Calculated properties

SevenNet-l3i5 (machine-learned potential) run on FeNi5 (space group Cmmm, no. 65) finished: volume = 10.9 Å³ per atom